H interstitial in amorphous In-Zn-O (In:Zn = 5:1) (174-atom supercell, sample 2, EF at the CBM, referenced to ½H₂) was studied in r²SCAN (remark: a learned potential made the glass; the activation energy is too high, to judge by measurements), where its lowest formation energy plus long-range migration barrier (charge +1) equals -0.57 eV.
Within r²SCAN, S substituting for Mo at the coincidence interface of tetragonal MoSi2(110) with N-terminated wurtzite AlN(000-1) (solute coverage 1 atom per 0.71 nm², 4:9 coincidence cell, 0.1° rotation, AlN strained -2.8% and -3.1%) (remark: not checked against measurements; an idealized interface, with no sites tried inside the AlN; the conductor would break within itself first; the fracture surfaces are metastable) is found to have a free-surface segregation energy from a substitutional site in bulk MoSi2 (negative if bound) (solute on the MoSi2 fracture surface) of -8.02 eV.
O trapped at a vacancy in Nb in Im-3m (vacancies in equilibrium, under 1 bar each of H2O and H2, if no compound forms) was studied in RPBE on rescaled r2SCAN geometries (remark: not checked against measurements), where its log10 of the solubility in O atoms per host atom (100 °C) equals -10.0, its log10 of the solubility in O atoms per host atom (400 °C) equals -6.1 and its log10 of the solubility in O atoms per host atom (800 °C) equals -4.1.
an isolated slab with 6 metal-atom layers built from bulk P21/c HfO₂ in the (1̄11) orientation (bare, doped with 1 N for O and 1 F for O per 44 Å² cell, dopants in the second cation layer) was studied in LDA on r2SCAN+rVV10 geometries (remark: the same calculation in r2SCAN+rVV10 missed its lab check), where its segregation energy from the film's middle (negative if favorable) equals -0.131 eV per N.
SiH₂I₂* decomposition to SiHI₂* + H* on the Si termination of C49-TiSi₂(021) in the a < c < b cell setting was studied in harmonic transition-state theory on r2SCAN+rVV10//rev-vdW-DF2 (remark: the same calculation in rev-vdW-DF2 missed its lab check on barriers; it probably has a faster way to split; the saddle is mainly another motion than the bond's breaking; further bonds break past the saddle), where its log10 of the forward rate constant in s⁻¹ (200 °C) equals 10.5, its log10 of the forward rate constant in s⁻¹ (300 °C) equals 10.8, its log10 of the forward rate constant in s⁻¹ (400 °C) equals 11.0 and its log10 of the reaction probability per collision from the gas (300 °C) equals -2.1.
the reaction Cu(P(CH3)3)(acac)(g) + 3/2 [AlI3]2(g) + 7/2 H2(g) → CuAl2(s) + Al(acac)I2(g) + P(CH3)3(g) + 7 HI(g) (acac: acetylacetonate) was studied in RPBE//rev-vdW-DF2 (remark: this method missed its lab check, putting depositions too far uphill), where its electronic reaction energy equals 4.65 eV, its reaction free energy with each gas at 1 bar (200 °C) equals 2.32 eV, its reaction free energy with each gas at 1 bar (300 °C) equals 1.89 eV and its reaction free energy with each gas at 1 bar (400 °C) equals 1.48 eV.
Y on W's site in free-standing monolayer 2H-WS2 was studied in r2SCAN+rVV10 (remark: such values missed their lab check), where its transition level above valence band (-1/-2) equals 1.95 eV, its transition level below conduction band (-1/-2) equals 0.02 eV and its transition level relative to the vacuum level (-1/-2) equals -4.00 eV.
Within PBE0-D3(BJ)//ωB97X-D3(BJ), the gas-phase dissociative electron attachment e⁻ + SiH3Me → SiH3 + CH3⁻ (remark: not checked against measurements) is found to have a thermochemical threshold energy at 0 K of 3.71 eV.
Within r²SCAN, the P_{Sb} defect in aluminium antimonide (neutral charge state) is found to have a displacement of P from the lattice site of 0.00 Å.
Within LAK on r2SCAN geometries, an In atom (bonded to 6 O; 3.62 Å from the defect) at an O vacancy holding one H (charge -1; as H on metal; the missing O was bonded to 1 In and 2 Zn; nearest metals Zn at 1.8 Å, Zn at 2.0 Å, In at 2.2 Å, In at 3.2 Å and Zn at 3.3 Å) in amorphous In-Zn oxide (In:Zn = 1:2) (remark: such values missed their lab check, which had only other elements; a learned potential made the glass; it may ionize in a larger cell; metals trap two of the electrons, and in HSE06 such forms are almost never as stable as charge +1) is found to have a quadrupole coupling C_Q of ¹¹⁵In of 120 MHz.
rock-salt MgO with 3 Be for Mg in 16 formula units (lowest arrangement found, stress-free, space group Cm, pseudocubic axes a ≤ b ≤ c, single domain at 0 K and fixed strain) was studied in r2SCAN+rVV10 with PBEsol's Born charges and ε∞ (remark: not checked against measurements; r2SCAN+rVV10 misses the rise in permittivity seen in real (Be,Mg)O films), where its permittivity between fields of ±1 MV/cm (along a) equals 9.15, its polarization induced by 1 MV/cm (along a) equals 0.72 μC/cm² and its energy density stored at 1 MV/cm (along a) equals 0.36 J/cm³.
Within dielectric-dependent r2SCAN hybrid on r2SCAN geometries, 90° Shockley partials in boron nitride in F4̄3m, cubic (b = 1/6⟨112⟩, line direction ⟨110⟩, slip plane (111), lowest-energy core found, periodic dislocation dipole, core separation 12 Å) (remark: not checked against measurements; a split core, whose energy depends on the cell) is found to have a line energy (core, elastic and stacking fault parts, mean of the B and N cores) of 2.283 eV/Å.